First-principles data

1. NbAsO3 (space group P-1): r²SCAN+rVV10 volume 15.4 Å³ per atom
2. Cu<sub>2</sub>HgO<sub>4</sub> (space group P4<sub>2</sub>/mmc, tetragonal): r²SCAN+rVV10 magnetic moment 0.00 μB per atom
3. Mn<sub>2</sub>FeAl<sub>3</sub> (space group P-3m1, trigonal): PBEsol shear modulus 59 GPa, Young's modulus 157 GPa
4. GaAl<sub>2</sub>BN<sub>4</sub> (space group P2<sub>1</sub>, monoclinic): r2SCAN volume 9.9 Å³ per atom
5. InAl<sub>4</sub>As<sub>5</sub> (space group P2<sub>1</sub>, monoclinic): r²SCAN+rVV10 volume 23.6 Å³ per atom
6. Y<sub>3</sub>Fe<sub>4</sub>Ge<sub>2</sub>Si<sub>4</sub> (space group Cmmm, orthorhombic): r2SCAN bulk modulus 101 GPa
7. InPaO<sub>4</sub> (space group P2/c, monoclinic): DD-r²SCANH with spin-orbit coupling calculated band gap 4.99 eV
8. Tl3LuMg2Cd4Zn6Sc2S18 (space group P-3m1), no spin: r2SCAN volume 22.2 Å³ per atom
9. Zr2Zn2Sn (space group P-62m): r2SCAN volume 18.9 Å³ per atom
10. CuW<sub>2</sub>O<sub>6</sub> (space group P1, triclinic): r2SCAN density 7.15 g/cm³, energy above competing phases 46 meV/atom, cohesive energy 6.11 eV/atom, states at Fermi level 0.08 per eV per atom
11. KCrSe<sub>2</sub> (space group R-3m, rhombohedral): r²SCAN+rVV10 bulk modulus 52 GPa
12. Li<sub>2</sub>LaV<sub>2</sub>O<sub>6</sub> (space group P4/mmm, tetragonal): r2SCAN volume 10.6 Å³ per atom